Computed values

[r²SCAN] tetragonal NiRhIrPt (space group P4mm, tetragonal): shear modulus = 141 GPa, Young's modulus = 361 GPa, Poisson ratio = 0.28, density = 16.9 g/cm³, hydrostatic bulk modulus = 270 GPa, universal anisotropy index = 0.30
[r²SCAN] tI32-BaGe₃: shear modulus = 35.8 GPa, Young's modulus = 85.7 GPa, Poisson ratio = 0.20, density = 5.99 g/cm³, hydrostatic bulk modulus = 46.6 GPa, universal anisotropy index = 0.07
[r²SCAN] rhombohedral La₂AgZn₁₆ (space group R3m, rhombohedral): shear modulus = 50.2 GPa, Young's modulus = 126 GPa, Poisson ratio = 0.26, density = 7.60 g/cm³, hydrostatic bulk modulus = 87.5 GPa, universal anisotropy index = 0.06
[r²SCAN] hexagonal Mn₄GaSiC₂ (space group P-6m2, hexagonal): shear modulus = 85.4 GPa, Young's modulus = 221 GPa, Poisson ratio = 0.29, density = 6.54 g/cm³, hydrostatic bulk modulus = 177 GPa, universal anisotropy index = 0.05